At the DD-PBE0 on HSE06 geometries level, the (P$_{\mathrm{Ge}}$ + V$_{\mathrm{Ge}}$) complex in Ge-I (at the measured lattice, charge 0, spin 1/2, about Cs symmetry, nucleus: Ge with 3 Ge at 2.47 to 2.56 Å, 3.51 Å from the atom with the most spin, mean of 2 alike) (remark: probably depends on the cell's size; sensitive to the k-mesh; the isotropic part lacks core polarization) shows an isotropic ⁷³Ge hyperfine constant of -27.4 MHz and a uniaxial part (A∥ − A$_{iso}$)/2 of the Ge-73 hyperfine tensor of -1.58 MHz.
According to PBEsol on HSE06 geometries, the (B$_{\mathrm{C}}$ + Cl$_{\mathrm{C}}$) complex in 4H-SiC (4H polytype, charge +1, spin 1/2, on the hexagonal site of C and the quasi-cubic site of C, about Cs symmetry, nucleus: Si with 4 C at 1.88 to 1.91 Å and 1 Si at 2.61 Å, 2.61 Å from the atom with the most spin) (remark: rough, as it's sensitive to the k-mesh; the isotropic part lacks core polarization) has an isotropic HFCC of ²⁹Si of -14.2 MHz and an axial spin-dipolar term b of the ²⁹Si A-tensor (A∥ = a$_{iso}$ + 2b) of -1.25 MHz.
According to r2SCAN, an O vacancy near the interface of HfO2/SiO2 on Si(001) (model 2) (2.6 Å into the amorphous SiO2 from interface 1, the upper (001) face of Si against SiO2, total charge 0, reaction: Si-Si + H2O → Si-OH + H-Si) (remark: one path at one site in one model; may include a change elsewhere in the stack; not checked against measurements) has an activation barrier in the forward direction of 0.95 eV, an activation energy for the reverse reaction, E$_{a}$,r of 3.47 eV and a reaction energy of -2.51 eV.
At the r²SCAN molecular dynamics level, the recoil ejection of HfCl from the surface of initially bare monoclinic HfO2(-111), then modified (O replaced by 2 Cl: 0.8 per nm²) (kick along the outward normal to the group HfCl as a whole with ligands that it shared with its neighbours, which has 5 Hf-O, 1 Hf-Cl and 1 Cl-Hf bonds to the surface and whose Hf lies 1.77 Å below the highest atom, 1.31 nm² cell at 0 K, one trajectory after a recoil of 19.6 eV, the departing fragment being the kicked atoms with any ligands that hung on them, less any that have broken away) (remark: may be off, as the trajectory didn't conserve energy well) shows a perpendicular kinetic energy of the ejecting fragment, t = 13.9 fs of 17.57 eV, a perpendicular kinetic energy of the ejecting fragment, t = 25.55 fs of 14.67 eV, a perpendicular kinetic energy of the ejecting fragment, t = 41.04 fs of 11.09 eV, a perpendicular kinetic energy of the ejecting fragment, t = 57.25 fs of 8.05 eV, a perpendicular kinetic energy of the ejecting fragment, t = 77.99 fs of 4.74 eV and a perpendicular kinetic energy of the ejecting fragment, t = 108.08 fs of 2.50 eV.
At the PBEsol level, a supported Rh5 cluster on SiO$_{2}$(101) in the α-cristobalite phase (NH$_{2}$ density 4.9 nm⁻²) (not reacted with the substrate) (remark: the same calculation in r2SCAN+rVV10 missed its lab check; may include a change of the surface itself; the surface is metastable, as it has a lower form; the flat form isn't level) shows a flat-lying to heaped or upright conversion energy of -1.00 eV.
At the G0W0@ωB97X-D3(BJ)//ωB97X-D3(BJ) level, gaseous SiBr2I (name: dibromoiodosilyl radical) (remark: not checked against measurements) shows a binding energy of the occupied level numbered 1 from the HOMO, degenerate sets counted once of 8.7 eV, a binding energy of the occupied level numbered 2 from the HOMO, degenerate sets counted once of 10.2 eV, a binding energy of the occupied level numbered 3 from the HOMO, degenerate sets counted once of 10.5 eV, a binding energy of the occupied level numbered 4 from the HOMO, degenerate sets counted once of 11.0 eV, a binding energy of the occupied level numbered 5 from the HOMO, degenerate sets counted once of 11.4 eV and a binding energy of the occupied level numbered 6 from the HOMO, degenerate sets counted once of 11.5 eV.
At the PBEsol on HSE06 geometries level, the (Au$_{\mathrm{Si}}$ + Ga$_{\mathrm{Si}}$) complex in diamond cubic Si (space group Fd$\bar{3}$m, cubic) (charge 0, spin 1, about C3v symmetry, nucleus: Si with 4 Si at 2.34 to 2.36 Å, 3.91 Å from the atom with the most spin, mean of 6 alike) (remark: the ground state is unsure) shows an integrated spin magnetization in the atom's Voronoi volume of 0.037 electrons.
At the r²SCAN with semicore states level, an In atom (bonded to 6 O at 2.10 to 2.47 Å) in a-In–Ga–Zn–O with cation ratio In:Ga:Zn = 2:3:1 (pristine structure from quench run 3) (remark: such values missed their lab check, which had only other elements; a learned potential made the glass; the sign means little, as η is near 1) shows a ¹¹⁵In quadrupolar coupling constant C_Q of 314 MHz.
According to ωB97M-V//ωB97X-D3(BJ), gaseous Y(NCO)2 (name: bis(isocyanato)yttrium) (remark: not checked against measurements) has an adiabatic ionization energy of 6.33 eV.
According to harmonic transition-state theory on RPBE//rev-vdW-DF2, the reaction Rh(EtCp)(chd)* → Rh(cyclo[CH2CHCHCHCHCH])(EtCp)* + H* on Rh(111) precovered with 7.6 O per nm² (1.57 nm² cell, chd: 1,3-cyclohexadiene) (remark: the layer has a lower arrangement that the search missed; counts from the reactant's rearranged layer; the top may be too high, as its layer is in a higher form than the reactant's; the search may have missed a lower arrangement of the layer; any barrier to entering the layer is left out; may be too fast, as any rise to the separated fragments isn't counted) has a log10(s$_{r}$) at 300 °C, with s$_{r}$ the reactive sticking coefficient without blocking by the layer of -9.2.
According to r²SCAN ΔSCF, an In atom (with a share of the trapped electrons; neighbours O at 2.12, 2.25, 2.27 and 2.29 Å; nearest metal Ga at 2.75 Å; 1.97 Å from the defect) at an O vacancy holding one H (charge -1; as H on metal; the missing O was bonded to 2 In and 1 Ga; nearest metals Ga at 1.5 Å, In at 2.0 Å, In at 2.6 Å, In at 3.2 Å and Ga at 3.2 Å) in amorphous indium-gallium oxide (2:1 In:Ga) (remark: not checked against measurements; a learned potential made the glass; it may ionize in a larger cell; metals trap two of the electrons, and in HSE06 such forms are almost never as stable as charge +1; without the cell's charged background, about 0.2 eV higher per unit of positive charge) has an indium 3d core-level binding energy minus its mean value in the film without defects of -0.44 eV.
According to r²SCAN+rVV10, a slab model of the monoclinic HfO$_{2}$ (111) surface (P21/c, free-standing, 6 cation layers) (clean, 1 La-for-Hf substitution and 1 H interstitial per surface cell of 49 Å², dopants in the outermost cation layer) (remark: not checked against measurements) has a solution energy with chemical potentials set by H$_{2}$O, hexagonal La$_{2}$O$_{3}$ and monoclinic HfO$_{2}$ of -2.005 eV per La and a change in the vacuum level difference across the slab relative to the undoped slab (surface closer to the dopants minus surface farther away) of -0.99 eV.
According to HSE06, interstitial H in the HfO$_{2}$/Si(001) interface region (interface 2 (lower (001) face of Si, against HfO$_{2}$), 7.9 Å into the Si, coordinated by 2 Si in charge state +1 and by 1 Si in charge state -1) (remark: one site in one model; its depth differs with its charge; this method missed its lab check; includes rebonding) has a ΔQ (+1/-1) of 7.1 amu^½ Å.
At the LAK on r²SCAN geometries level, a hydroxyl's O at interstitial H (charge -1; with two electrons trapped on metals) in InGaZnO$_{4}$ with an amorphous structure (remark: such values missed their lab check; a learned potential made the glass; some sites may ionize in a larger cell; some sites aren't minima in HSE06; most sites include a lasting rearrangement of the glass; most sites are probably less stable than at charge +1) shows a mean magnitude of the ¹⁷O quadrupolar coupling constant C_Q over 64 sites of 5.85 MHz, a smallest magnitude of C_Q = e²qQ/h for ¹⁷O among 64 sites of 4.08 MHz, a ¹⁷O C_Q magnitude (max of 64 sites) of 7.77 MHz, a spread (1 s.d.) in the absolute value of the nuclear quadrupole coupling constant C_Q of ¹⁷O among 64 sites of 0.83 MHz and a mean abs(C_Q) of ¹⁷O over 5 sites coordinated by 2 Ga of 6.22 MHz.
According to r2SCAN, an In atom (bonded to 5 O; 3.64 Å from the defect) at an O vacancy holding one H (charge +1; as H on metal; the missing O was bonded to 4 In; nearest metals In at 2.0 Å, In at 2.1 Å, In at 2.2 Å, In at 2.9 Å and In at 3.5 Å) in amorphous In2O3 (remark: not checked against measurements; a learned potential made the glass; without the cell's charged background, about 0.2 eV higher per unit of positive charge; with the core hole its sign may differ) has an initial-state ΔBE(In 1s) vs. the In mean in the defect-free film of -0.08 eV and an initial-state chemical shift of the In 1s XPS binding energy from the same atom's defect-free value of 0.01 eV.
According to HSE06 on r²SCAN geometries, an O atom (bonded to 2 Ga and 1 Zn; 1.47 Å from the defect) at an O vacancy (charge +2; the missing O was bonded to 3 Ga; nearest metals Ga at 1.8 Å, Ga at 2.2 Å, Ga at 2.5 Å, Zn at 2.9 Å and Zn at 3.8 Å) in amorphous gallium-zinc oxide (1:1 Ga:Zn) (remark: such values missed their lab check; a learned potential made the glass; includes a lasting rearrangement of the glass) has a ¹⁷O C_Q of -5.80 MHz.
According to r2SCAN, a Zn atom (bonded to 5 O; 3.57 Å from the defect) at an O vacancy (charge +2; the missing O was bonded to 1 In and 3 Zn; nearest metals Zn at 2.4 Å, In at 2.4 Å, Zn at 2.5 Å, Zn at 2.7 Å and Zn at 2.9 Å) in amorphous In-Zn oxide (In:Zn = 1:3) (remark: not checked against measurements; a learned potential made the glass; without the cell's charged background, about 0.2 eV higher per unit of positive charge; with the core hole its sign may differ) has an initial-state ΔBE(Zn 1s) vs. the Zn mean in the defect-free film of 0.40 eV and an initial-state chemical shift of the Zn 1s XPS binding energy from the same atom's defect-free value of 0.04 eV.
At the LAK on r²SCAN geometries level, an O atom (bonded to 3 In and 1 Zn; 2.84 Å from the defect) at an O vacancy (charge 0; the missing O was bonded to 2 In and 1 Zn; nearest metals In at 1.5 Å, In at 1.9 Å, Zn at 2.1 Å, Zn at 3.6 Å and In at 3.6 Å) in amorphous indium-zinc oxide (2:1 In:Zn) (remark: such values missed their lab check; a learned potential made the glass; includes a lasting rearrangement of the glass) shows a ¹⁷O C_Q of 2.49 MHz.
At the HSE06 level, a regular Si atom (as a self-trapping site) near the interface of SiO2 on Si(110) (4.0 Å into the amorphous SiO2 from interface 2, at a site bonded to 4 O, Fermi level at the VBM of Si) (remark: one site in one model; not checked against measurements) shows an E$_{f}$(q = 0) relative to the neutral as-built site of 0.00 eV.
At the r2SCAN level, a Zn atom (with a share of the trapped electrons; neighbours O at 1.93, 1.98 and 2.05 Å; nearest metal In at 2.63 Å; 2.48 Å from the defect) at interstitial H (charge -1; as a hydroxyl; nearest metals Zn at 2.5 Å, Zn at 2.5 Å, In at 2.6 Å, In at 2.9 Å and In at 3.1 Å) in amorphous indium-zinc oxide (1:1 In:Zn) (remark: such values missed their lab check; a learned potential made the glass; it may ionize in a larger cell; metals trap two of the electrons, and in HSE06 such forms are almost never as stable as charge +1; includes a lasting rearrangement of the glass) shows a C_Q(⁶⁷Zn) of -12.0 MHz and an asymmetry parameter of the nuclear quadrupole interaction of 0.73.
According to r²SCAN+rVV10 on rescaled PBEsol geometries, adsorbed atomic F on the (110) surface of W (space group Im$\bar{3}$m, cubic) (unreconstructed vicinal (5 4 $\bar{1}$) face with terraces 11.6 Å across, ledges along [1$\bar{1}$1] decorated with one F per 8.2 Å, each binding to 2 W of the edge row) (remark: not checked against measurements) has a ΔE vs. lowest-energy terrace site of -0.99 eV.
At the HSE06 level, the N-decorated V_O near the interface of amorphous Al$_{2}$O$_{3}$ on ZnO(11$\bar{2}$0) (0.5 angstroms inside the Al$_{2}$O$_{3}$ (amorphous) from interface 1) (remark: one site in one model) shows a spin-only total magnetic moment of the supercell, charge state +1 of 0.00 μB, a distance from the N atom to its nearest bonded neighbor, O, in the +1 charge state of 1.536 Å and an IAO partial charge on N (charge state +1) of -0.80 e.
At the r²SCAN+rVV10 level, one triplet O2 molecule in amorphous-phase Ga$_{2}$O$_{3}$ (at one supercell's bottleneck, with a closest O–Ga contact of 2.14 Å and its centre 2 Å from the nearest atom of the empty host) (remark: not checked against measurements; a learned potential made the glass; bonds of the glass change; the search can miss sites where the gas takes an electron or reacts; the gas only turns or shifts at the saddle; a lower path may be missing) shows an activation energy of permeability (peak of the lowest-barrier path across the glass, gas-phase reference) of 3.63 eV, a migration energy E$_{m}$ (deepest site to the peak of the lowest-barrier path across the glass) of 3.06 eV and a ZPVE contribution to the permeation energy barrier of 0.06 eV.
According to r2SCAN, interstitial He in NiSi2 (space group Fm-3m) (most stable site, He next to 8 Si and 6 Ni) has a shortest He-Si interatomic distance of 2.37 Å, a shortest He-Ni interatomic distance of 2.71 Å and a shortest distance from He to any Si site of the undistorted host lattice of 2.33 Å.